First-principles data

Within HSE06 hybrid DFT, tetragonal Mo3Nb (P4/mmm) is found to have a calculated VBM–CBM gap of 0.00 eV.